Computed values

Crystal & Symmetry & System & Functional & Remark & Result \\
\hline
monoclinic HfO$_{2}$ & - & Mg$_{\mathrm{Hf}}$-Nb$_{\mathrm{Hf}}$, defect charge -2, electron spin 1/2, point symmetry ~C1 & DD-PBE0 on HSE06 geometries & - & summed spin population Σρ(Hf) 0.04 electrons; summed spin population Σρ(Mg) 0.00 electrons; summed spin population Σρ(Nb) 0.77 electrons; summed spin population Σρ(O) 0.19 electrons \\
cubic RuTi intermetallic & Pm-3m & Na diffusion by exchange with a vacancy, substitutional on the Ti site, paired with a Ti vacancy, chemical potentials limited by the elemental phases or spontaneous vacancy formation, competing compounds neglected & optB86b-vdW on r2SCAN geometries & the same calculation in r2SCAN missed its lab check; may not be converged with the cell's size; an upper bound; diffusion in real samples may be far faster & activation energy for diffusion including vacancy formation in the ruthenium-rich limit 4.90 eV; activation energy for diffusion including vacancy formation in the titanium-rich limit 6.43 eV \\